First-principles data

[DFT-r2SCAN] orthorhombic CaScGaS4 in Imma: rms displacement of Ga along the a axis at 298 K = 0.091 Å, rms displacement of Ga along the b axis at 298 K = 0.082 Å, rms displacement of Ga along c at 298 K = 0.085 Å, rms displacement of S along the a axis at 298 K = 0.095 Å, rms displacement of S along the b axis at 298 K = 0.088 Å, rms displacement of S along c at 298 K = 0.090 Å
[r2SCAN+rVV10] Li2ZnI4 in Pnma: rms displacement of I along the a axis at 298 K = 0.150 Å, rms displacement of I along the b axis at 298 K = 0.151 Å, rms displacement of I along c at 298 K = 0.139 Å
[r2SCAN+rVV10] monoclinic K3BAs2 in C2/c: rms displacement of As along the a axis at 298 K = 0.146 Å, rms displacement of As along the b axis at 298 K = 0.174 Å, rms displacement of As along c at 298 K = 0.142 Å
[DFT-r2SCAN] hexagonal BaPd5 in P6/mmm: rms displacement of Ba along c at 298 K = 0.121 Å, rms thermal displacement of Ba atoms normal to the c axis at 298 K = 0.095 Å, rms displacement of Pd along c at 298 K = 0.081 Å, rms thermal displacement of Pd atoms normal to the c axis at 298 K = 0.102 Å
[DFT-r2SCAN] monoclinic RbHB2P2O9 in P2_1/c: rms displacement of Rb along the a axis at 298 K = 0.160 Å, rms displacement of Rb along the b axis at 298 K = 0.152 Å, rms displacement of Rb along c at 298 K = 0.168 Å, rms displacement of H along the a axis at 298 K = 0.164 Å, rms displacement of H along the b axis at 298 K = 0.165 Å, rms displacement of H along c at 298 K = 0.134 Å
[DFT-r2SCAN] tetragonal Ba2CuAuO4 in P4/mmm: rms displacement of Ba along c at 298 K = 0.088 Å, rms thermal displacement of Ba atoms normal to the c axis at 298 K = 0.079 Å, rms displacement of Cu along c at 298 K = 0.098 Å, rms thermal displacement of Cu atoms normal to the c axis at 298 K = 0.062 Å, rms displacement of Au along c at 298 K = 0.096 Å, rms thermal displacement of Au atoms normal to the c axis at 298 K = 0.104 Å
[r2SCAN+rVV10] BaCaTe4 in P4/nbm: rms displacement of Ba along c at 298 K = 0.106 Å, rms thermal displacement of Ba atoms normal to the c axis at 298 K = 0.119 Å, rms displacement of Ca along c at 298 K = 0.113 Å, rms thermal displacement of Ca atoms normal to the c axis at 298 K = 0.124 Å, rms displacement of Te along c at 298 K = 0.122 Å, rms thermal displacement of Te atoms normal to the c axis at 298 K = 0.117 Å
[r2SCAN+U] GaWMoO6 in Pc: rms displacement of Mo along the a axis at 298 K = 0.056 Å, rms displacement of Mo along the b axis at 298 K = 0.055 Å, rms displacement of Mo along c at 298 K = 0.057 Å, rms displacement of O along the a axis at 298 K = 0.074 Å, rms displacement of O along the b axis at 298 K = 0.074 Å, rms displacement of O along c at 298 K = 0.068 Å